Computed values

LDA predicts that Mg<sub>2</sub>GaPN<sub>4</sub> (Pmn2<sub>1</sub>) (remark: doubtful: it includes the strain energy of another functional's geometry) has a ΔH<sub>f</sub> of -1.1 eV atom⁻¹.